We ran DFT-LDA on MgZn2O3 (space group P6_3mc) and found that its cell volume per atom is 12 Å^3/atom.
When BaSr2Ti3O9 (space group P-3m1) is calculated with r²SCAN, the theoretical band gap is 2.2 eV.
We ran DFT-LDA on Ag2Na2PF (space group P4mm) (at 10 gigapascals) and found that its cell volume per atom is 14 Å^3/atom.
We ran PET-OMat-S (machine-learned potential) on Heusler VNi2Sn (space group Fm-3m) (remark: not the ground state) and found that its Hill shear modulus is 18.46 GPa, its modulus of elasticity (Hill average) is 53.23 GPa, its elastic modulus C11 is 154.0 GPa, its elastic modulus C12 is 151.9 GPa, its elastic modulus C44 is 56.61 GPa and its Poisson's ratio (Voigt–Reuss–Hill average) is 0.442.
When V3Cr3B (space group Fd-3m) is calculated with GGA-PBE, the highest spin moment of any atom is 0.000 μB.
When Co2ZrSi2 (space group I4/mmm) ((001)-plane biaxial strain: +2%) is calculated with GGA-PBEsol, the cell volume per atom is 14 Å^3/atom.
We ran PET-OMAD-S (machine-learned potential) on HfW2TiO8 (space group Cmm2) and found that its bulk elastic modulus is 241 GPa.
When Li4NiPdAs4 (space group C2/m) is calculated with revPBE, the theoretical band gap is 0.0 eV.